DFT results

Compound  Symmetry  Functional  Result
LiCoNbO4  P4322  r2SCAN  net moment 0.43 μB/atom
PbSnZr2O6  P4/mmm  SevenNet-0 (machine-learned potential)  volume 14.8 Å³/atom